DFT results

compound, space group, method, result
Na3NdBi, P4/nmm, r2SCAN, density 3.65 g/cm³; energy above competing phases 46 meV/atom; states at Fermi level 0.40 per eV per atom
Bi3Po2Te2, R-3m, r²SCAN+rVV10, density 8.66 g/cm³; energy above competing phases 78 meV/atom; cohesive energy 2.63 eV/atom; states at Fermi level 0.49 per eV per atom